First-principles data

Formula & Space group & System & Method & Remark & Substitution energy [eV] \\
\hline
Co2 P1 Si1 Y1 & I4mm, #107 & substitutional sulfur on the phosphorus site, sublattice concentration 1/5 & hybrid DFT (HSE06) & doubtful: it includes the strain energy of another functional's geometry & 0.23 \\
yttrium aluminum carbide (YAlC) & Cmcm, #63 & substitutional germanium on the aluminum site, sublattice concentration 1/12 & SevenNet-0 (machine-learned potential) & - & 0.33 \\
B2 cobalt aluminide & Pm3̄m, #221 & substitutional indium on the aluminum site, sublattice concentration 1/16 & OFR2 & doubtful: it includes the strain energy of another functional's geometry & 2.13 \\
potassium sodium copper arsenide (K₃NaCu₂As₂) & Pm, #6 & substitutional lead on the sodium site, sublattice concentration 1/4 & PET-OMAD-S (machine-learned potential) & - & 1.06 \\
Mo1 S3 Se5 W3 & Pm, #6 & substitutional iron on the molybdenum site, sublattice concentration 1/4 & r²SCAN+rVV10 & - & 3.22 \\
hafnium tantalum niobium carbide (HfTaNbC₃) & P3m1, #156 & substitutional boron on the carbon site (site 5 of 6), sublattice concentration 1/24 & DFT (r2SCAN) & - & 0.48 \\
O7 Si2 Sr1 Ti1 & Cmcm, #63 & substitutional iron on the silicon site, sublattice concentration 1/8 & WC & doubtful: it includes the strain energy of another functional's geometry & 5.92 \\
hexagonal gallium(II) sulfide & - & substitutional aluminum on the gallium site, sublattice concentration 1/16 & rVV10 & - & -0.63 \\
alpha′-gallium sesquisulfide & Cc, #9 & substitutional beryllium on the gallium site (site 2 of 2), sublattice concentration 1/12 & r²SCAN+D3(BJ)-ATM & doubtful: it includes the strain energy of another functional's geometry & 0.58 \\
BiSb2Te3 & P-3m1 & Se substituting for Te (next to 3 Sb), 1 in 24 & rVV10 & - & -0.12 \\
chalcopyrite zinc tin arsenide & - & substitutional palladium on the zinc site, sublattice concentration 1/8 & PET-OMAD-S+D3(BJ) (machine-learned potential) & - & 0.82 \\
Al1 As1 Ga1 P1 & P3m1, #156 & substitutional tellurium on the phosphorus site, sublattice concentration 1/9 & r²SCAN+rVV10 & doubtful: it includes the strain energy of another functional's geometry & 1.53 \\
MoCuAl₄ intermetallic & I4/mmm, #139 & substitutional cadmium on the aluminum site, sublattice concentration 1/16 & DFT (r2SCAN) & - & 0.89 \\
ordered Cd₀.₈Zn₀.₂S & I4̄, #82 & substitutional arsenic on the sulfur site (next to 4 Cd), sublattice concentration 1/15 & WC & doubtful: it includes the strain energy of another functional's geometry & 2.51 \\
ordered Cd₀.₅Hg₀.₅Se & I4̄2d, #122 & substitutional bromine on the selenium site, sublattice concentration 1/16 & hybrid DFT (HSE06) & - & 0.31 \\
CaAg₂Ga₂ intermetallic & I4/mmm, #139 & substitutional cadmium on the gallium site, sublattice concentration 1/18 & PET-OMat-S (machine-learned potential) & - & 0.42 \\
SnGe3Se8 & C2 & I substituting for Se (site 4 of 4), 1 in 24 & DFT (PBEsol) & - & 0.56 \\
Cd3 Mg1 S3 Se1 & P1, #1 & substitutional bismuth on the cadmium site (next to 3 S and 1 Se), sublattice concentration 1/12 & DFT (r2SCAN) & - & 2.43 \\
Hf₃Rh₂Al₃ intermetallic & P6̄2m, #189 & substitutional germanium on the aluminum site, sublattice concentration 1/9 & DFT (r2SCAN) & - & -0.05 \\
F2 Mn1 S2 Sr2 & P4̄m2, #115 & substitutional indium on the manganese site, sublattice concentration 1/4 & DFT (LDA) & doubtful: it includes the strain energy of another functional's geometry & 0.51 \\
La₃Ir₈In intermetallic & R3m, #160 & substitutional tin on the indium site, sublattice concentration 1/4 & r²SCAN+SOC & doubtful: it includes the strain energy of another functional's geometry & 0.39 \\
C2 N4 Sr1 Zn1 & P2₁/m, #11 & substitutional aluminum on the carbon site (site 1 of 2), sublattice concentration 1/8 & SevenNet-l3i5 (machine-learned potential) & - & 2.65 \\
BaCuBi intermetallic & P6̄m2, #187 & substitutional silver on the copper site, sublattice concentration 1/8 & DFT (PBEsol) & - & -0.24 \\
2H-copper(I) aluminate & - & substitutional indium on the aluminum site, sublattice concentration 1/18 & DFT (LDA) & doubtful: it includes the strain energy of another functional's geometry & 5.42 \\
Ni6 Sb1 Si1 & P4/mmm, #123 & substitutional copper on the silicon site, sublattice concentration 1/4 & DFT (PBEsol) & - & 1.88 \\
CaRhGa₃ intermetallic & I4mm, #107 & substitutional lithium on the gallium site (8-fold site), sublattice concentration 1/15 & MACE-MPA-0 (machine-learned potential) & - & 0.36 \\
yttrium zirconium nitride (YZr₃N₄) & Pm3̄m, #221 & substitutional scandium on the zirconium site, sublattice concentration 1/12 & BEEF-vdW & doubtful & -0.44 \\
palladium indium antimonide (Pd₂InSb) & P6̄m2, #187 & substitutional magnesium on the indium site, sublattice concentration 1/8 & DFT (r2SCAN) & doubtful & 0.01 \\
Ca1 Cl1 O2 Y1 & C2/m, #12 & substitutional sulfur on the chlorine site, sublattice concentration 1/6 & SevenNet-l3i5+D3(BJ) (machine-learned potential) & - & 2.40 \\
Mo3RuCo2Si3 & P3m1 & Ga substituting for Si (next to 3 Co, 3 Mo, 1 Ru and 3 Si), 1 in 12 & mBEEF & doubtful: it includes the strain energy of another functional's geometry & 0.35 \\
cesium lithium mercury selenide (CsLiHgSe₂) & Cmme, #67 & substitutional indium on the mercury site, sublattice concentration 1/6 & hybrid DFT (HSE06) & doubtful: it includes the strain energy of another functional's geometry & 0.95 \\
Cd1 O4 Si1 Zn1 & Cm, #8 & substitutional gold on the zinc site (3-fold site), sublattice concentration 1/4 & hybrid DFT (HSE06) & - & 4.79 \\